DFT results

## cubic Li3Bi
r2SCAN shifted to the HSE06 gap results
refractive index at long wavelengths: 3.31
electronic permittivity: 11.0
refractive index at 589 nm: 4.25
onset of direct absorption at 1 per μm: 1.63 eV
computed onset above band gap: 0.83 eV
onset of direct absorption at 10 per μm: 2.29 eV

## Zr8C2N (space group C2/m, no. 12)
r²SCAN results
states at the Fermi level: 0.62 per eV per atom